Simulation summary

[HSE06@PBE] Ga3Al3As5Sb in No. 8, biaxially strained by -1% in the (001) plane: calculated band gap = 1.31 eV
[HSE06@PBE] Cd2SeS in No. 31, biaxially strained by +1% in the (001) plane: calculated band gap = 1.46 eV
[r2SCAN] NaTiS2 in R-3m: average DOS within approximately ±0.2 eV of the Fermi level = 0.566 states/eV per atom, average electron speed at the Fermi level = 3.392 10⁵ m/s
[PBEsol+D3] Zn2SSe in P3m1, +0.75% biaxial strain in the (0001) plane: hole eff. mass (directional harmonic avg.) = 0.336 m_e
[PBEsol] AuPSn2O6 in No. 25: calculated lowest direct bandgap = 0.397 eV
[MACE-MPA-0 (machine-learned potential)] W-Co-Pt-Ni compound WCo3PtNi3 in No. 115 (remark: without LO-TO splitting): top zone-centre optical mode = 224 cm-1
[LAK] Ti2VCN2 in C2/m, -0.5% biaxial strain in the (100) plane: average DOS within approximately ±0.4 eV of the Fermi level = 0.403 states/eV per atom
[MACE-MPA-0 (machine-learned potential)] Mo-Ag compound MoAg in No. 65, +1.2% [100] uniaxial strain: volume = 16.5 Å^3/atom
[LDA] hcp Al in P63/mmc, +3% shear strain between [1-100] and [11-20]: strain-induced change in total energy = 0.939 meV/atom, shear stress τ = 0.965 GPa
[PET-OMat-S (machine-learned potential)] strontium cobalt oxide (SrCo3O4) in No. 221: volume = 12.1 Å^3/atom
[PET-MAD-S 1.6 (machine-learned potential)] calcium cadmium fluoride (CaCdF4) in No. 123: heat of formation = -3.40 eV/atom
[mBJ] strontium calcium tin oxide (SrCaSn2O6) in No. 121 (remark: doubtful): hole eff. mass (directional harmonic avg.) = 1.868 m_e